Computed values

ZnGa5HfN7 [C222] was studied in DFT-r2SCAN, where its density ρ equals 6.87 g/cm^3, its formation energy with respect to competing phases equals 58 meV per atom and its cohesive energy equals 4.71 eV atom⁻¹. SrSc4O6 [Cmcm] was studied in DFT-r2SCAN, where its density ρ equals 4.55 g/cm^3, its formation energy with respect to competing phases equals 78 meV per atom, its cohesive energy equals 6.61 eV atom⁻¹ and its electronic DOS g(EF) equals 0.33 per eV per atom.